{"formula": "VCr2", "sg": "I4/mmm", "xc": "DFT (r2SCAN)", "logarithmic volume derivative of the magnetic moment": 3.18, "bulk modulus of elasticity [GPa]": 114}